DFT results

Crystal  Theory  Remark  Result
Sn$_{0.35}$Ge$_{0.3}$W$_{0.2}$Zn$_{0.15}$O$_{2.05}$ glass  r2SCAN+rVV10  a learned potential made the glass  density 5.613 g/cm3; Young's modulus E 72.2 GPa; average cation coordination 4.99; mean bond length 1.932 angstrom; ΔE$_{form}$ -1.83 eV per atom
Te$_{0.37}$Ge$_{0.35}$As$_{0.15}$Sb$_{0.13}$ glass  r2SCAN+rVV10  a learned potential made the glass  density 5.457 g/cm3; Young's modulus E 29.4 GPa; mean coordination number ⟨r⟩ 3.02; mean bond length 2.658 angstrom; ΔE$_{form}$ 0.0727 eV per atom
Te$_{0.38}$Sb$_{0.32}$Ga$_{0.2}$Ge$_{0.1}$ glass  r2SCAN+rVV10  a learned potential made the glass  density 5.699 g/cm3; Young's modulus E 33.4 GPa; mean coordination number ⟨r⟩ 3.18; mean bond length 2.738 angstrom; ΔE$_{form}$ -0.0652 eV per atom
Ti$_{0.54}$Nb$_{0.26}$Bi$_{0.2}$O$_{2.03}$ glass  r2SCAN+rVV10  a learned potential made the glass  density 5.203 g/cm3; Young's modulus E 88.3 GPa; average cation coordination 5.72; mean bond length 2.032 angstrom; ΔE$_{form}$ -2.85 eV per atom